DFT results

Li on Al's site in GaAl3P4 (space group P-43m) (an ordered alloy, with the pure elements as reservoirs) was studied in r2SCAN with HSE06 band edges (remark: not checked against measurements), where its formation energy with Fermi level in mid gap equals 2.19 eV and its most stable charge with Fermi level in mid gap equals -2 e.
Cl bound to the Si vacancy in trimolybdenum silicide (space group Pm-3n) (Cl coordination: 12 Mo, incl. E_f(V_Si) vs. elemental Si, Cl source: Cl2 gas) was studied in DFT-r2SCAN (remark: not checked against measurements), where its solution energy (without zero-point energy) equals 5.13 eV and its solution energy (with zero-point energy) equals 5.14 eV.
Within harmonic transition-state theory on RPBE//rev-vdW-DF2, the decomposition step of surface-bound cyclic CH2CH2CH2CH2CH2 to cyclic CH2CH2CH2CH2CH plus adsorbed H on Rh(100) is found to have a log10 of the backward rate constant in s⁻¹ (300 °C, per site at unit coverages) of 8.9 and a log10 of the reaction probability per collision from the gas (300 °C) of -11.1.
the reaction CHCCHCHO* → CHCHCCH* + O* on Pt(111) was studied in optB88-vdW//rev-vdW-DF2 (remark: not checked against measurements), where its reaction energy (each species adsorbed separately) equals 0.52 eV.
Within LAK on r2SCAN geometries, an O atom (bonded to 2 In and 1 Ga; 3.26 Å from the defect) at an O vacancy holding one H (charge +1; as H on metal; the missing O was bonded to 3 In; nearest metals In at 2.0 Å, In at 2.5 Å, In at 3.2 Å, In at 3.3 Å and Ga at 3.5 Å) in amorphous In-Ga-Zn oxide (In:Ga:Zn = 3:2:1) (remark: such values missed their lab check; a learned potential made the glass; the sign means little, as η is near 1) is found to have a quadrupole coupling C_Q of ¹⁷O of 4.76 MHz.
Within PBEsol on r2SCAN geometries, Mg diffusion via vacancies in iridium monosilicide (space group Pnma) (substitutional on the Si site, paired with a Si vacancy, b < a < c setting) (remark: not checked against measurements; an upper bound; activation energies built on it missed their lab check) is found to have a migration barrier (along [010]) of 1.29 eV, a upper bound on the migration barrier (in all three dimensions) of 2.05 eV and a top of the highest hop in which the guest moves (above the lowest guest-vacancy pair) of 0.27 eV.
the O interstitial at the a-SiO2/a-InGaZnO4 interface, structural model 2 (in a-InGaZnO4, 4.0 Å from interface 2, bonded to 2 In + 1 Zn for q = +1 and 2 In + 1 Zn for q = -2) was studied in TASK (remark: one site in one model; the glass itself may hold the carrier; the defect moves or rebonds away from this site; not converged with the cell's size; the same calculation in HSE06 missed its lab check), where its transition level above valence band of amorphous InGaZnO4 (0/-2) equals 0.78 eV.
A Zn atom (bonded to 4 O; 3.36 Å from the defect) at interstitial H (charge -1; as H on metal; nearest metals Zn at 1.6 Å, Ga at 1.9 Å, Ga at 2.9 Å, Ga at 2.9 Å and Ga at 3.0 Å) in amorphous Ga-Zn-O with Ga:Zn = 2:1 was studied in DFT-r2SCAN (remark: such values missed their lab check; a learned potential made the glass; usually not the lowest form at this charge), where its quadrupole coupling C_Q of ⁶⁷Zn equals 25.7 MHz and its field-gradient asymmetry η equals 0.77.
Within transition-state theory on ωB97M-V//r2SCAN+rVV10, the ligand transfer F* + B(CH3)3 → CH3* + BF(CH3)2, which hands CH3 to a top Al atom (originally bonded to 2 O and 2 F) on amorphous Al2O3 with 7.2 F per nm² (1.11 nm² cell) (remark: r2SCAN+rVV10 missed its lab check on barriers; one patch of a glass that a learned potential made; the products lie above the transition state; the surface is metastable, as it has a lower form) is found to have a log10 of the rate of crossing the barrier in s⁻¹ (from the gas at 1 Torr, per free site, 150 °C) of -3.3, a log10 of the rate of crossing the barrier in s⁻¹ (from the gas at 1 Torr, per free site, 250 °C) of -2.7, a log10 of the rate of crossing the barrier in s⁻¹ (from the gas at 1 Torr, per free site, 350 °C) of -2.3, a log10 of the rate constant of crossing the barrier in s⁻¹ (from the adsorbed state, 150 °C) of 3.1, a log10 of the rate constant of crossing the barrier in s⁻¹ (from the adsorbed state, 250 °C) of 4.6 and a log10 of the rate constant of crossing the barrier in s⁻¹ (from the adsorbed state, 350 °C) of 5.6.
HfO2 in the monoclinic P21/c phase, anion-doped with S on 6.25% of anion sites (no external stress, supercell composition Hf32O60S4) was studied in r2SCAN+rVV10, where its density equals 10.120 g/cm³ and its effective polar phonon frequency equals 322 cm-1.
Within DFT-r2SCAN, a Ga atom (bonded to 5 O; 3.97 Å from the defect) at interstitial H (charge -1; as a hydroxyl; nearest metals Ga at 2.6 Å, In at 2.7 Å, Ga at 2.8 Å, Ga at 2.9 Å and Ga at 3.2 Å) in amorphous In-Ga-O with In:Ga = 1:5 (remark: such values missed their lab check; a learned potential made the glass; metals trap two of the electrons, and in HSE06 such forms are almost never as stable as charge +1; includes a lasting rearrangement of the glass; the sign means little, as η is near 1) is found to have a quadrupole coupling C_Q of ⁷¹Ga of -21.7 MHz and a field-gradient asymmetry η of 0.92.
Within r2SCAN on r2SCAN+rVV10 geometries, one He atom in vitreous CaMgSi2O6 (energetically preferred site in one glass model, centered 2.39 Å from the nearest atom of the unperturbed network, closest approach He–Ca at 2.43 Å) (remark: not checked against measurements; a learned potential made the glass) is found to have a solution energy (from the free gas, negative if bound) of 0.13 eV.
Within r2SCAN+rVV10, vacancy-compensated N-doped Hf0.5Zr0.5O2 (monoclinic, P21/c) with 3.12% N on anion sites and 1.56% vacancies on O sites (polar-phase (111) in-plane lattice, ε_∥ = 0%, this phase in its lowest-energy epitaxial orientation, single quasirandom Hf16Zr16O61N2 supercell) (remark: the monoclinic phase is strongly distorted) is found to have an effective coordination number of N of 3.7 and a mean bond length of N of 2.138 Å.
Within PBEsol on r2SCAN geometries, W_Hf at the (111) CTB with a cation twin plane in hafnium nitride (space group Fm-3m) (remark: not checked against measurements; the reference site may not be converged) is found to have a segregation energy (on the site nearest the fault plane, negative if bound) of 0.057 eV and a segregation energy (on the lowest site near the fault, negative if bound) of 0.057 eV.
Within optB88-vdW on rev-vdW-DF2 geometries, an ordered monolayer of the alcohol C10H5F17O (R-OH → RO* + H*, R = 1H,1H,2H,2H-perfluorodecyl, H* on a surface anion) on bare hexagonal La2O3(0001) (remark: this kind of calculation missed its lab check; at one density or more, includes a rearrangement of the surface) is found to have a packing density with the lowest energy per molecule (out of 2.49, 2.99 and 3.74) of 3.74 molecules/nm².
Zn diffusion via vacancies in dimolybdenum carbide (space group Pbcn) (substituting for Mo, with an Mo vacancy partner, cell setting a < c < b) was studied in DFT-r2SCAN (remark: not checked against measurements; activation energies built on it missed their lab check), where its migration barrier (along [001]) equals 2.70 eV, its upper bound on the migration barrier (in all three dimensions) equals 2.76 eV and its top of the highest hop in which the guest moves (above the lowest guest-vacancy pair) equals 2.63 eV.